Simulation summary

tetragonal Ga3Pr5 [I4/mcm, no. 140] by DFT-r2SCAN (remark: 4f moments left out) -> normalized volume derivative of the magnetic moment, (V/M)(dM/dV) -5.61, bulk modulus 45.7 GPa
tetragonal Sc4Sb2N [I4/mmm, no. 139] by DFT-r2SCAN -> normalized volume derivative of the magnetic moment, (V/M)(dM/dV) 6.01, bulk modulus 90.6 GPa